Computed values

(C2H3N)2(Br2) (C2/m)
functional: HSE06+D3
E_form: -0.01 eV per atom

Sr2Sc2B4O11 (P-1)
functional: r2SCAN meta-GGA
E_form: -3.17 eV per atom

Sm3O4Br (P4/mmm)
functional: DFT (PBE)
E_form: -3.12 eV per atom

Mn15LiO32 (Fmmm)
functional: r2SCAN+U
E_form: -1.73 eV per atom